Within r²SCAN ΔSCF, hydrogen in an interstitial position complexed with hydrogen in an interstitial position in α-calcium fluoride (charge 0, atom: F with 4 Ca at 2.33 to 2.39 Å, 2.0 Å from the defect) (remark: such values missed their lab check, which had only other elements) is found to have a F 1s binding energy shift with respect to the pristine bulk of -0.02 eV, an initial-state component of the fluorine 1s XPS chemical shift, referenced to the defect-free host of 0.07 eV and a core-hole screening component of the fluorine 1s XPS chemical shift vs. the defect-free crystal of -0.09 eV.
Hafnium-site silicon complexed with oxygen-site fluorine in HZO [Pc] (polar orthorhombic phase, Hf and Zr in alternate (001) planes, charge +1, on the O site with 2 Hf at 2.04 to 2.13 Å and 1 Zr at 2.17 Å, atom: F with 1 Hf at 2.07 Å, 1 Zr at 2.19 Å and 1 O at 2.63 Å, part of the defect) was studied in PBEsol ΔSCF on r²SCAN geometries (remark: such values missed their lab check, which had only other elements), where its F 1s BE shift referenced to the fluorine-on-oxygen defect with charge +1 equals -0.82 eV.
Within HSE06 ΔSCF on r²SCAN+rVV10 geometries, an F atom (bonded to Ti; one of 3 alike) of intact adsorbed TiF4 on amorphous Al2O3 surface with OH at an areal density of 7.2 nm⁻² (0.90 nm⁻² coverage) (remark: not checked against measurements; one small patch, and a learned potential made the glass; the surface is metastable, as it has a lower form; partly dissociated, with a bond stretched by over 18%; a bond of the surface opens) is found to have a F 1s binding energy minus that of F bonded to Ti in gaseous TiF4 of -3.64 eV.
Within PBEsol ΔSCF on r²SCAN+rVV10 geometries, an F atom (bonded to 2 Mo of the surface; F-surface Mo 2.09 to 2.12 Å; one of 2 alike) of reacted NF3 (split into N (on Mo) and 3 × F (on Mo)) on Mo(110), with half a layer of O in threefold hollows (2×1) (coverage 0.89 per nm²) (remark: not checked against measurements; other products may be lower) is found to have a F 1s BE shift (after adding the work function of the surface without adsorbates, reference: F attached to N in NF3 vapor) of -5.69 eV.
Within r²SCAN ΔSCF on r²SCAN+rVV10 geometries, an F atom (bonded to Ta of the surface; F-surface Ta 1.91 Å; one of 2 alike) of reacted NF3 (split into N (on Ta) and 3 × F (on Ta)) on distorted, bare (100) slab of cubic TaN (0.65 nm⁻² coverage) (remark: not checked against measurements; the thin slab distorts; the surface is metastable, as it has a lower form; the slab is probably too thin, so it may be 0.4 eV off; other products may be lower) is found to have a F 1s BE shift (after adding the work function of the surface without adsorbates, reference: F attached to N in NF3 vapor) of -7.38 eV, a F 1s XPS shift due to initial-state effects, relative to N-bound F in NF3 vapor, after adding the work function of the surface without adsorbate of -4.24 eV and a final-state contribution to the F 1s core-level shift relative to F bonded to N in gas-phase NF3, with the work function of the adsorbate-free surface added of -3.14 eV.
An F atom (bonded to C; F-C 1.31 Å) of intact adsorbed hexafluorobutadiene on hydroxylated m-HfO2(-111) with terminal and bridging OH coverages of 2.3 and 2.3 nm⁻² (0.76 nm⁻² coverage) was studied in r²SCAN ΔSCF on r²SCAN+rVV10 geometries (remark: not checked against measurements; a bond of the surface opens), where its F 1s CLS (ref. F bonded to C in C4F6 gas, heavy-neighbour distance 1.31 Å) equals -1.48 eV, its initial-state part of the F 1s shift (relative to F bonded to C in gaseous C4F6, 1.31 Å from its heavy neighbour) equals -0.51 eV and its final-state (screening) part of the F 1s shift (relative to F bonded to C in gaseous C4F6, 1.31 Å from its heavy neighbour) equals -0.97 eV.
Within r²SCAN ΔSCF on r²SCAN+rVV10 geometries, an F atom (in F3S, which has no bond to the surface; bonded to S; one of 3 alike) of reacted SF6 (split into F3S (with no bond to the surface) and 3 × F (on Cu)) on uncovered (111) face of copper (1.14 nm⁻² coverage) (remark: not checked against measurements; other products may be lower; a charge-transfer final state, so the main line may lie higher) is found to have a F 1s BE shift (after adding the work function of the surface without adsorbates, reference: F attached to S in SF6 vapor) of -2.50 eV and a final-state contribution to the F 1s core-level shift relative to F bonded to S in gas-phase SF6, with the work function of the adsorbate-free surface added of -3.13 eV.
Within HSE06 ΔSCF on r²SCAN geometries, interstitial F next to interstitial F in 4H-SiC [P63mc] (4H polytype, charge 0, atom: F with 3 Si at 1.84 to 2.06 Å, 1 F at 2.13 Å and 5 C at 2.31 to 2.34 Å, part of the defect) (remark: such values missed their lab check, which had only other elements) is found to have a F 1s BE shift referenced to the fluorine-on-carbon defect with charge +1 of -2.11 eV.
An F atom (bonded to Si of the surface) of reacted WF6 (split into F5W (on O) and F (on Si)) on dried a-SiO2 with strained, exposed Si atoms and 1.4 free OH groups per nm² (0.69 nm⁻² coverage) was studied in r²SCAN ΔSCF on r²SCAN+rVV10 geometries (remark: not checked against measurements; one small patch, and a learned potential made the glass; the surface is metastable, as it has a lower form; other products may be lower), where its F 1s binding energy minus that of F bonded to W in gaseous WF6 equals -0.75 eV, its F 1s XPS shift due to initial-state effects, relative to W-bound F in WF6 vapor equals -1.10 eV and its final-state component ΔE_final of the F 1s shift from F bonded to W in WF6 gas equals 0.35 eV.
An F atom (bonded to Si; F-Si 1.59 Å; one of 2 alike) of intact adsorbed SiF4 on β-Si3N4(0001) with 6.0 NH2 and 6.0 NH per nm² (coverage 0.67 per nm²) was studied in PBEsol ΔSCF on r²SCAN+rVV10 geometries (remark: not checked against measurements), where its F 1s binding energy minus that of F bonded to Si in gaseous SiF4 equals -4.12 eV.
Within HSE06 ΔSCF on r²SCAN geometries, fluorine in an interstitial position complexed with fluorine in an interstitial position in IGZO [P2/m] (Ga and Zn ordered in rows, charge 0, on the O site with 2 Ga at 1.89 to 1.90 Å and 2 Zn at 1.99 to 2.34 Å, atom: F with 2 Ga at 1.92 to 1.94 Å, 1 Zn at 2.30 Å, 1 F at 2.42 Å and 4 O at 2.43 to 2.47 Å, part of the defect) (remark: such values missed their lab check, which had only other elements) is found to have a F 1s BE shift referenced to the fluorine-on-oxygen defect with charge +1 of -1.26 eV.
Within r²SCAN ΔSCF on r²SCAN+rVV10 geometries, an F atom (in C4F5; bonded to C; F-C 1.30 Å) of reacted hexafluorobutadiene (split into F (on Ir) and C4F5 (on Ir and O)) on 0.25 ML O(fcc)/Ir(111)-(2×2) (0.98 nm⁻² coverage) (remark: not checked against measurements; other products may be lower) is found to have a F 1s CLS w.r.t. C-bound F in C4F6(g) (heavy-neighbour distance 1.31 Å, adsorbate-free surface WF added) of -2.44 eV, an initial-state part of the F 1s shift (relative to F bonded to C in gaseous C4F6, 1.31 Å from its heavy neighbour, after adding the adsorbate-free surface's work function) of -0.03 eV and a final-state (screening) part of the F 1s shift (relative to F bonded to C in gaseous C4F6, 1.31 Å from its heavy neighbour, after adding the adsorbate-free surface's work function) of -2.41 eV.
Fluorine in an interstitial position complexed with oxygen-site fluorine in bixbyite indium sesquioxide [Ia-3] (charge 0, atom: F with 3 In at 2.16 to 2.37 Å, 1 F at 2.38 Å and 4 O at 2.45 to 2.70 Å, part of the defect) was studied in PBEsol ΔSCF on r²SCAN geometries (remark: such values missed their lab check, which had only other elements), where its F 1s BE shift referenced to the fluorine-on-oxygen defect with charge +1 equals -1.52 eV.
Within PBEsol ΔSCF on r²SCAN geometries, hydrogen in an interstitial position complexed with oxygen-site fluorine in wurtzite beryllia (charge 0, atom: F with 2 Be at 1.55 to 1.56 Å, part of the defect) (remark: such values missed their lab check, which had only other elements) is found to have a F 1s BE shift referenced to the fluorine-on-oxygen defect with charge +1 of -2.07 eV.
Within r²SCAN ΔSCF on r²SCAN+rVV10 geometries, an F atom (bonded to Si, and to Si of the surface) of intact adsorbed SiMe3F on clean Si(100)-p(2×2) with buckled dimers (0.85 nm⁻² coverage) (remark: not checked against measurements; at best metastable, as a reacted form is lower) is found to have a core-level F 1s binding-energy shift (relative to F bonded to Si in gaseous SiMe3F) of 0.64 eV, an initial-state part of the F 1s shift (relative to F bonded to Si in gaseous SiMe3F) of 3.13 eV and a final-state (screening) part of the F 1s shift (relative to F bonded to Si in gaseous SiMe3F) of -2.49 eV.
An F atom (bonded to C; one of 3 alike) of intact adsorbed CF3 on clean (110) surface of NiAl (1.08 nm⁻² coverage) was studied in PBEsol ΔSCF on r²SCAN+rVV10 geometries (remark: not checked against measurements; at best metastable, as a reacted form is lower), where its F 1s BE shift (after adding the work function of the surface without adsorbates, reference: F attached to H in HF vapor) equals -3.50 eV.